DFT-r2SCAN predicts that NbTcB in Pmma has a volume of 12.4 Å3/atom.

r2SCAN+U gives Mn₂NiTeO₆ in No. 146 a volume of 11.3 Å3/atom.

DFT-PBE predicts that HgLa₃N in No. 221 has a volume of 26.7 Å3/atom.

DFT-HSE06 predicts that NbAcRa₂O₆ in No. 148 has a volume of 17.2 Å3/atom.

DFT-PBEsol predicts that MnCoSe₂ in No. 122 has a volume of 20.3 Å3/atom.

r2SCAN+rVV10 gives scheelite LuNbO4 in I41/a a volume of 11.7 Å3/atom.

DFT-r2SCAN predicts that La2Lu2Ni3O9 in C2/m has a volume of 12.4 Å3/atom.

DFT-r2SCAN predicts that Na5InS4 in P21/m has a volume of 23.2 Å3/atom.